Computed values

| formula | space group | system | functional | result |
|---|---|---|---|---|
| monoclinic InAlS3 | #12 | - | r2SCAN+D3(BJ) | lowest optical phonon at the zone centre (negative if imaginary) 49.37 cm⁻¹ |
| monoclinic CsK2TlCl4 | #10 | biaxially strained by +1.6% in the (001) plane | DFT-r2SCAN | lowest optical phonon at the zone centre (negative if imaginary) 30.37 cm⁻¹; mean electronic relative permittivity 2.617; long-wavelength refractive index (mean over directions) 1.618 |
| tetragonal YNbGe | #129 | - | PET-MAD-S 1.6 (machine-learned potential) | lowest optical phonon at the zone centre (negative if imaginary) 107.0 cm⁻¹ |
| tetragonal AgCuIn | #107 | biaxially strained by -4.5% in the (100) plane | DFT-r2SCAN | lowest optical phonon at the zone centre (negative if imaginary) 99.81 cm⁻¹ |
| Ba2CdIn | Fm-3m | on the lattice of Ba2ZnIn | DFT-HSE06 | lowest optical phonon at the zone centre (negative if imaginary) 52.45 cm⁻¹ |
| monoclinic Ta5Ru | #12 | uniaxially strained by +3% along [010], zero transverse strain | DFT-PBEsol | lowest optical phonon at the zone centre (negative if imaginary) 115.4 cm⁻¹ |
| TiCoSi | P4/nmm | at 5 GPa | BEEF-vdW | lowest optical phonon at the zone centre (negative if imaginary) 168.0 cm⁻¹ |
| tetragonal Ga4As2BiP | #82 | biaxially strained by +0.8% in the (110) plane | GFN1-xTB (tight binding) | lowest optical phonon at the zone centre (negative if imaginary) 48.46 cm⁻¹ |
| Sr2GaGe | Amm2 | - | DFT-PBEsol | lowest optical phonon at the zone centre (negative if imaginary) 93.61 cm⁻¹ |
| tetragonal Sc2Zr2CoNiZn2 | #107 | P = 4 GPa | DFT-PBEsol | lowest optical phonon at the zone centre (negative if imaginary) 88.81 cm⁻¹ |
| orthorhombic SrYZn4 | #71 | - | DFT-HSE06 | lowest optical phonon at the zone centre (negative if imaginary) -39.28 cm⁻¹ |
| rhombohedral Ga7P2As4Sb | #160 | - | PET-OMAD-S (machine-learned potential) | lowest optical phonon at the zone centre (negative if imaginary) 30.74 cm⁻¹; mean lattice thermal conductivity at 300 K 15.70 W/(m K); lattice thermal conductivity across the c axis at 300 K 17.92 W/(m K); lattice thermal conductivity along the c axis at 300 K 11.26 W/(m K); mean lattice thermal conductivity at 300 K with a single isotope of each element 15.97 W/(m K) |
| triclinic BiSb3P4Se4 | #1 | - | r2SCAN+D3(BJ) | lowest optical phonon at the zone centre (negative if imaginary) 29.02 cm⁻¹ |
| tetragonal ZrTiRh | #129 | - | HSE03 | lowest optical phonon at the zone centre (negative if imaginary) 92.65 cm⁻¹ |
| rhombohedral Ga7As4Sb3 | #160 | - | MACE-MPA-0 (machine-learned potential) | lowest optical phonon at the zone centre (negative if imaginary) 26.27 cm⁻¹ |
| rhombohedral YNiZn4 | #160 | - | DFT-PBEsol | lowest optical phonon at the zone centre (negative if imaginary) 76.84 cm⁻¹ |